DFT results

Cu at the Σ9 (114)[1-10] symmetric tilt grain boundary in fcc Ir, one solute atom per 1.25 nm² by r2SCAN meta-GGA (remark: not checked against measurements; the parted cell's thin grains changed as it relaxed) -> FS segregation energy with the solute staying at the site exposed by cleavage, substitutional site in bulk Ir as zero (negative = bound) -0.77 eV